First-principles data

With r2SCAN+rVV10//rev-vdW-DF2, we obtain for the reaction Ru(chd)(CO)3* → Ru(cyclo[CH2CHCHCHCHCH])(CO)3* + H* on Ru(10-15) precovered with 11.8 H per nm² (1.69 nm² cell, chd: 1,3-cyclohexadiene) (remark: the same calculation in rev-vdW-DF2 missed its lab check on clean surfaces' barriers; it binds differently on the clean surface) a ΔΔE_TS (covered − clean, each vs. gas phase) of 1.72 eV.